DFT results

| crystal | space group | theory | formation energy [eV/atom] |
|---|---|---|---|
| W3TaSe6Te2 | #25 | rVV10 | -0.4 |
| Cd4SeSPo2 | #82 | HSE06 hybrid DFT | -0.6 |